Within SOGGA, rhombohedral Cs2K2Sb2Zn [R-3m] is found to have a Debye characteristic temperature from elastic data of 126.7 K.

orthorhombic F2S2SbSc [Pmn21] was studied in rVV10, where its Debye characteristic temperature from elastic data equals 231.0 K.

orthorhombic O8Si3Ti [Cmmm] was studied in r2SCAN, where its Debye characteristic temperature from elastic data equals 1071 K.

Within r2SCAN, orthorhombic GePdTi [Pnma] is found to have a Debye characteristic temperature from elastic data of 408.1 K.

Within PBEsol, orthorhombic GaIn4P4Sb [Imm2] is found to have a Debye characteristic temperature from elastic data of 274.6 K.

cubic AuPdY2 [Fm-3m] was studied in PBEsol, where its Debye characteristic temperature from elastic data equals 223.4 K.

Within PBEsol, monoclinic Te2Zr [P21/m] is found to have a Debye characteristic temperature from elastic data of 201.9 K.

Within PBEsol, orthorhombic Nb5Pb [Cmmm] is found to have a Debye characteristic temperature from elastic data of 295.9 K.